compound & space group & theory & remark & energy relative to the composition-weighted average of Pd$_{2}$Si and Pd$_{2}$Ge in their P$\bar{6}$2m forms [meV per atom] \\
\hline
Pd6Si2Ge & P-6 & LDA (VWN) & doubtful: it includes the strain energy of another functional's geometry & -13.37 \\